Simulation summary

crystal & symmetry & system & functional & remark & surface energy per unit area [J m⁻²] \\
\hline
Y2Ge & #189 & (10-10) facet & r2SCAN meta-GGA & - & 1.08 \\
Hf4Cd2N & #227 & (211) facet & r2SCAN+rVV10 & - & 1.90 \\
Ba7HfTa8O16N8 & #25 & (001) facet & r2SCAN meta-GGA & - & 0.91 \\
Cd3SiO5 & P4/nmm & (101) surface & r2SCAN+rVV10 & may be polar & 1.72 \\
AgUF6 & P42/mcm & (103) surface & r2SCAN+rVV10 & perhaps lowered by a distortion & 0.35 \\
GaSi3C3N & #6 & (011) facet & r2SCAN meta-GGA & may be polar & 2.51 \\
BaGd2ZnO5 & #62 & (011) facet & r2SCAN meta-GGA & - & 1.03 \\
ScNiP & Pnma & (210) surface, no spin & DFT (PBEsol) & - & 1.57 \\
HgBiSb & P3m1 & (11-20) surface & r2SCAN+rVV10 & perhaps lowered by a distortion & 0.49 \\
SbAs3Te6 & #11 & (100) facet & r2SCAN+rVV10 & - & 0.21 \\
Mg7GeSb8F40 & #1 & (1-11) facet & r2SCAN meta-GGA & - & 0.39 \\
RuSb16Si16Te47 & #1 & (001) facet & r2SCAN+rVV10 & - & 0.16 \\
CdSb2O6 & #136 & (101) facet & r2SCAN meta-GGA & - & 1.20 \\
Mg2Al7 & #162 & (2-1-12) facet & r2SCAN meta-GGA & - & 0.86 \\
Ba3Cr2S6 & #167 & (11-23) facet & r2SCAN meta-GGA & may be polar & 0.66 \\
MnCoGa & #164 & (11-20) facet & r2SCAN meta-GGA & - & 1.76 \\